First-principles data

MgCd2ZnTe4 (space group R3m), -1.5% biaxial strain in the (0001) plane
functional: PET-OMAD-S (machine-learned potential)
average volume per atom: 31.8 Å³/atom

Cs2CAs2 (space group I4/mmm)
functional: r2SCAN meta-GGA
lowest q = 0 optical phonon frequency ν_opt (minus sign if imaginary): -30.20 1/cm
absorption edge at α = 10 μm⁻¹: 2.046 eV
reflectivity R(λ = 589 nm): 26.01 %
refractive index n (λ = 589 nm): 2.919
optical constant k at λ = 589 nm: 0.651
refractive index n (λ = 193 nm): 1.359